DFT results

r2SCAN predicts that Y substituting for Hf in HfNiP [Pnma] (1 in 8) has a substitutional energy of 0.13 eV.

LDA gives the (11-20) surface plane of trigonal CuLaS2 [P3m1] (thickness t = 12.1 Å) (remark: doubtful: it includes the strain energy of another functional's geometry) a surface energy σ of 0.65 J/m^2.

HISS gives the (11-20) surface plane of rhombohedral Ga4NiCo2Ir [R-3m] (thickness t = 10.3 Å) a net magnetic moment μ of 0.41 μB/atom.

PBEsol gives a La-for-Ce substitution in orthorhombic Sn2Ir2Ce [Cmme] (1-in-6 replacement) (remark: doubtful) a net spin magnetization integrated over the cell of 3.622 Bohr magnetons.